Calculated properties

Calculations on atomic H on Si-terminated PtSi(011) (b < a < c setting) with 11.4 F per nm² preadsorbed (cell cross-section 1.58 nm^2) with rev-vdW-DF2 (remark: the surface itself rearranges; the layer rearranges into a lower form than its reference; an adsorbed state may be short-lived; the layer has a lower arrangement that the search missed; the search may have missed a lower arrangement of the layer; may include a further rebuilding of the surface; the layer is metastable) yield a shortest adsorbate-to-substrate H–Pt bond distance of 1.64 Å.